DFT results

Compound	Case	Theory	Shortest titanium-copper distance [Å]	Bader charge of the Ti solute [e]	Dilation normal to the GB plane relative to the clean GB [Å]
fcc Cu Σ11 (113)[1-10] symmetric tilt GB with Ti at the boundary	substitutional at Cu site, 3.14 solute atoms/nm²	r2SCAN	2.55	1.40	0.11